1. ScNi4Zn (space group F-43m): SevenNet-l3i5 (machine-learned potential) bulk modulus B0 162 GPa
2. cubic Ag3Zn (space group No. 221): PBEsol bulk modulus B0 116 GPa